First-principles data

1. SnS-type Janus monolayer Pb₂STe having Pb–S atoms on the top face and Pb–Te atoms on the bottom face, coherent polarization switching at fixed lattice, s = path length over all atoms: r²SCAN+rVV10 (remark: not checked against measurements) ΔE at s = 0.82 Å relative to the starting configuration 24.0 meV per 4-atom cell, ΔE at s = 0.92 Å relative to the starting configuration 8.8 meV per 4-atom cell, ΔE at s = 1.05 Å relative to the starting configuration 0.0 meV per 4-atom cell